Computed values

With r²SCAN+rVV10, we obtain for C₁₀H₁₈N₄O₂ (space group P2₁2₁2) a b-axis electron effective mass of 3.5 mₑ, an electron effective mass along [100] of 8.1 mₑ and an electron effective mass along [001] of 44 mₑ. With r²SCAN, we obtain for La2SnF8 (space group C2/m) a b-axis electron effective mass of 2.8 mₑ, an effective electron mass at 4° to the [101̄] direction of 3.5 mₑ and an electron effective mass at 22° from the normal to the ab plane of 8.8 mₑ. Calculations on MgSb2H2F14 (space group Pnma) with r²SCAN yield a b-axis electron effective mass of 0.95 mₑ, an electron effective mass along [001] of 0.98 mₑ and an electron effective mass along [100] of 1.2 mₑ. With r²SCAN+rVV10, we obtain for Tl₂MgNpSe₄ (space group P2/m) an electron effective mass along a direction 6° from [100] of 2.8 mₑ, a b-axis electron effective mass of 3.2 mₑ and an electron effective mass at 6° from the normal to the ab plane of 14 mₑ. Calculations on Rb₃TbY₂S₆ (space group C2/m) with r²SCAN+rVV10 yield an electron effective mass along [100] of 0.50 mₑ, a b-axis electron effective mass of 0.50 mₑ and a m_e* (⊥ ab) of 0.68 mₑ. Calculations on Sr₂BiVO₆ (space group Cmc2₁) with r²SCAN yield an electron effective mass along [100] of 6.1 mₑ, an electron effective mass along [001] of 27 mₑ and a b-axis electron effective mass of 36 mₑ. Calculations on Sr(SH)Cl (space group C2/m) with r²SCAN+rVV10 yield an electron m* at 2° relative to the c axis of 0.69 mₑ, a b-axis electron effective mass of 1.0 mₑ and a conduction-band effective mass 2° off the bc-plane normal of 1.3 mₑ. With r²SCAN, we obtain for MnAlSi (space group I4mm) an electron effective mass in the ab plane of 1.5 mₑ and an electron effective mass along [001] of 0.94 mₑ. With r²SCAN+rVV10, we obtain for C₃H₇N₂O₄PS (space group P2₁/c) a b-axis electron effective mass of 2.3 mₑ and an electron effective mass along [001] of 7.2 mₑ. With r²SCAN+rVV10, we obtain for Ba₂MgHfS₅ (space group Cmc2₁) an electron effective mass along [100] of 0.25 mₑ, an electron effective mass along [001] of 0.94 mₑ and a b-axis electron effective mass of 3.3 mₑ. With r²SCAN, we obtain for KBeScS3 (space group Cmcm) an electron effective mass along [100] of 0.40 mₑ, an electron effective mass along [001] of 1.5 mₑ and a b-axis electron effective mass of 2.6 mₑ. Calculations on C5H2Br2S3 (space group P21/c) with r²SCAN+rVV10 yield an electron effective mass at 8° from the normal to the ab plane of 1.6 mₑ, a b-axis electron effective mass of 2.2 mₑ and an electron effective mass along a direction 8° from [100] of 4.3 mₑ.